Computed values

With MACE-MPA-0 (machine-learned potential), we obtain for ordered GeS₀.₂Te₀.₈ (R3̄m, rhombohedral) a C44 of 50.91 GPa, an isotropic Poisson ratio (VRH) of 0.247, a polycrystalline longitudinal sound velocity of 3.990 km s⁻¹, a transverse acoustic velocity v_T in polycrystalline form of 2.313 km s⁻¹ and a Debye temperature Θ_D from the average sound velocity of 259.2 K.